the aqueous [Fe(C6H4O2)(H2O)4] complex (octahedral, quintet, ligand bound by 2 phenolic O; ligand, in any protonation state: catecholate) was studied in ωB97M-V/SMD//B3LYP-D4 with no outer waters, where its orbital energy of the HOMO equals -6.963 eV, its LUMO level (possibly a diffuse orbital) equals 0.540 eV, its gas-to-solution transfer energy (continuum solvent model) equals -261.9 kJ mol⁻¹ and its total dipole moment equals 19.39 D. Carbon on the oxygen site adjacent to nitrogen on the oxygen site in α-alumina (charge 0, spin 1/2, about C1 symmetry, nucleus: Al with 5 O at 1.84 to 2.01 Å and 1 N at 1.92 Å, 2.81 Å from the atom with the most spin) was studied in r2SCAN on HSE06 geometries (remark: the isotropic part lacks core polarization), where its isotropic ²⁷Al HFCC equals 64.7 MHz and its b(²⁷Al) = (A∥ − A_iso)/2 equals 3.87 MHz. Within B2GP-PLYP-D3(BJ)//ωB97X-D3(BJ), the gas-phase ion-pair formation e⁻ + Y(tBu)Cl2 → YCl2⁻ + tBu⁺ + e⁻ (remark: not checked against measurements) is found to have a thermodynamic threshold energy at 0 K of 7.67 eV. Within scalar-relativistic CCSD(T), a two-atom system of uncharged Na and K in free space (lowest-energy state found, with respect to the isolated atoms) (remark: not checked against measurements) is found to have a two-body interaction energy at 2.6 Å separation of -0.102 eV and a two-body interaction energy at 2.8 Å separation of -0.347 eV.